G₀W₀@r2SCAN + r2SCAN relaxation energies gives Rh on W's site in WO3 (P21/c) (remark: less sure for a partly filled d or f shell; a charge may not be stable; the host's gap is unsure; not converged with the cell's size; not checked against measurements) a transition level ε(2-/3-) measured from the VBM of 1.86 eV.

r2SCAN with HSE06 band edges predicts that interstitial Ag in HfZrO4 (P-1) (an ordered alloy) (remark: a lower state may be missing; less sure for a partly filled d or f shell; the carriers may be the host's own; the host's gap may be too narrow) has a transition level ε(2+/1+) measured from the VBM of 1.63 eV, a transition level ε(2+/1+) measured down from the CBM of 3.75 eV, a transition level ε(1+/1-) measured from the VBM of 4.57 eV and a transition level ε(1+/1-) measured down from the CBM of 0.81 eV.

HSE06 (relaxed in HSE06) gives O at an interstitial site in low-density amorphous InGaZnO4, ρ = 5.24 g cm⁻³ (at a site where it rests at charge 0 as a peroxide ion, with O bonded to Ga at 1.99 Å, In at 2.21 Å, and O bonded to Zn at 2.07 Å, In at 2.25 Å, Zn at 2.29 Å) (remark: a learned potential made the glass; not checked against measurements, and a related check on crystals missed; one site in one model; includes a lasting rearrangement of the glass; a lower form of another sort isn't counted) a transition level ε(1-/2-) measured from the VBM of 0.53 eV.

r2SCAN gives the Hf_Al-Ga_Al complex in theta-Al2O3 (lowest-energy configuration for each charge state) (remark: its two charges lie on unlike sites or axes; not checked against measurements) a transition level ε(1+/1-) measured from the VBM of 4.49 eV, a ∂(ε(+1/-1) − E_VBM)/∂P of 2 meV/GPa and a shift per unit pressure of the (+1/-1) trap depth measured from the conduction band edge, E_C − E_T of 43 meV/GPa.